DFT results

According to PET-OMAD-S (machine-learned potential), a sheet of In4Al3GaSe4Te4 (remark: doubtful: the cell and its end members may not have kept one structure) has a mixing energy relative to isostructural InGaSeTe and InAlSeTe sheets of -2.419 meV per atom.
According to WC, a freestanding sheet of ordered In₀.₅Al₀.₂₅Ga₀.₂₅Se₀.₅Te₀.₅ (remark: doubtful: it includes the strain energy of another functional's geometry) has a mixing energy relative to isostructural InGaSeTe and InAlSeTe sheets of -2.693 meV per atom.